First-principles data

When C10H10O4Te2 in P-1 is calculated with r2SCAN+D3(BJ), the mean electron mass is 1.25 electron masses.
When ilmenite-type NiTiO3 (at p = 4 GPa) is calculated with HLE17 (remark: doubtful), the mean electron mass is 2.85 electron masses.
When C10Br8N2 in P2_1/c (at p = 2 GPa) is calculated with DFT-LDA, the mean electron mass is 1.35 electron masses.
We ran r²SCAN on BaAg2SiSe4 in I-42m and found that its mean electron mass is 0.18 electron masses.
When ferroelectric LiTaO3 is calculated with SOGGA, the mean electron mass is 0.96 electron masses.
We ran r2SCAN+rVV10 on WMo3S6Se2 in Imm2 (at p = 2 GPa) and found that its mean electron mass is 0.63 electron masses.
When C28H26Pb2 in P-1 is calculated with PBEsol+D3(BJ), the mean electron mass is 2.52 electron masses.
When Ca3NbN3 in Cmcm is calculated with HSE, the mean electron mass is 0.38 electron masses.